With optB88-vdW//r2SCAN+rVV10, we obtain for the reaction O-H* + Ru(EtCp)(dmpd) → O-Ru(EtCp)* + Hdmpd (Ru(EtCp)(dmpd) = (2,4-dimethylpentadienyl)(ethylcyclopentadienyl)ruthenium) at a full inhibitor layer of acetic acid (bound by AcOH + OH* → C2H3O2* + H2O; 3.4 per nm²) on amorphous SiO₂ film surface with an areal OH density of 4.1/nm² (1.45 nm² periodic slab model) (remark: not checked against measurements; from a constrained structure, not a true saddle; one patch of a glass that a learned potential made; the slab has a lower form) a ΔE_TS (vs. separated reactants) of 0.67 eV and a change in transition-state energy due to the inhibitor (inhibited − uninhibited, most favorable site on each) of 1.50 eV. With rev-vdW-DF2//r2SCAN+rVV10, we obtain for the reaction Ru(cymene)(chd) → Ru(cymene)* + chd* (Ru(cymene)(chd) = (1,3-cyclohexadiene)(p-cymene)ruthenium) at a full inhibitor layer of butanethiol (bound by BuSH → C4H9S* + ½ H2; 5.7 per nm²) on Ru(0001) (clean surface) (1.57 nm² periodic slab model) (remark: not checked against measurements; a surface atom is drawn up, over an unknown barrier; from a constrained structure, not a true saddle; its electronic state is in doubt) a ΔE_TS (vs. separated reactants) of 8.16 eV, an E_a from the adsorbed state of 8.75 eV and a change in transition-state energy due to the inhibitor (inhibited − uninhibited, most favorable site on each) of 10.37 eV. With rev-vdW-DF2//r2SCAN+rVV10, we obtain for the reaction Ru(tmm)(CO)3 → C7H5O3Ru* + H* (by C-H scission; Ru(tmm)(CO)3 = tricarbonyl(trimethylenemethane)ruthenium) at a full inhibitor layer of butanethiol (bound by BuSH → C4H9* + S* + ½ H2; 2.7 per nm²) on W(110) (clean surface) (1.48 nm² periodic slab model) (remark: not checked against measurements; an unconfirmed saddle; the inhibitors move aside, over an unknown barrier) a ΔE_TS (vs. separated reactants) of 0.69 eV, an E_a from the adsorbed state of 1.20 eV and a change in transition-state energy due to the inhibitor (inhibited − uninhibited, most favorable site on each) of 5.69 eV. With rev-vdW-DF2//r2SCAN+rVV10, we obtain for the reaction [C2H3O2]* + Mo(PhEt)2 → [C2H3O2]Mo(PhEt)* + PhEt (Mo(PhEt)2 = bis(ethylbenzene)molybdenum) at a full inhibitor layer of acetic acid (bound by AcOH + NH2* → C2H3O2* + NH3; 4.3 per nm²) on non-crystalline Si₃N₄ with 4.3 surface NH₂ and 4.3 surface NH per square nanometer (1.16 nm² periodic slab model) (remark: not checked against measurements; from a constrained structure, not a true saddle; its edge-sharing tetrahedra may be unusually reactive; one patch of a glass that a learned potential made; the slab has a lower form; the top may be a constrained point on the way into the layer) a ΔE_TS (vs. separated reactants) of 1.52 eV.